Computed values

Within HSE, Si$_4$N$_4$SO in No. 8 is found to have a CBM effective mass of 0.72 m_0.
Within GGA-PBEsol, ZnCN2 in R-3m is found to have a CBM effective mass of 0.69 m_0.
LaAgCdP2 in P3m1 was studied in GGA-PBEsol, where its CBM effective mass equals 0.34 m_0.
the strontium lithium bismuth telluride SrLiBiTe$_3$ in No. 11 was studied in r²SCAN, where its CBM effective mass equals 0.23 m_0.
the tin selenide SnSe$_2$ in No. 122 was studied in TASK, where its CBM effective mass equals 0.52 m_0. Measurements on SnSe2 (P-3m1) find an electron mass of 0.4 m_e (single crystal, effective mass, n-type, uncertainty 0.2).
Within HSE, BaSrGaNbO$_6$ in No. 216 (1/1 superlattice) (remark: doubtful) is found to have a CBM effective mass of 1.25 m_0.
the beryllium aluminum telluride BeAl$_2$Te$_4$ in No. 82 was studied in GGA-PBEsol (remark: doubtful), where its CBM effective mass equals 1.42 m_0.
ZnGa2Se4 in P-42m was studied in GGA-PBEsol, where its CBM effective mass equals 0.13 m_0.
Within r²SCAN, the rubidium aluminum arsenide RbAlAs in No. 12 is found to have a CBM effective mass of 0.40 m_0.
powellite (CaMoO$_4$) was studied in HSE, where its CBM effective mass equals 2.36 m_0.
zircon-type GdAsO$_4$ was studied in optB88-vdW+U+SOC, where its CBM effective mass equals 0.45 m_0.
Within LAK, In2NbVO8 in C2/m (2 + 2 superlattice) is found to have a CBM effective mass of 3.09 m_0.
Sc2VPO8 in P2/c (2 + 2 superlattice) was studied in GGA-PBEsol, where its CBM effective mass equals 2.06 m_0.
the zinc hafnium tin oxide Zn$_2$HfSnO$_6$ in No. 146 (1/1 superlattice) was studied in r²SCAN, where its CBM effective mass equals 0.31 m_0.
Within r²SCAN, Eu$_2$Li$_2$Te$_2$HF in No. 115 (1/1 superlattice) is found to have a CBM effective mass of 0.57 m_0.
Within MVS, ordered InAsTe0.5S0.5Se2 in #156 (1 + 1 superlattice) is found to have a CBM effective mass of 0.28 m_0.